DFT results

| compound | space group | method | 450 nm reflectance [%] | 550 nm reflectance [%] | 633 nm reflectance [%] | 650 nm reflectance [%] |
|---|---|---|---|---|---|---|
| hexagonal GdNi₅ | P6/mmm | r²SCAN | 58 | 62 | 62 | 62 |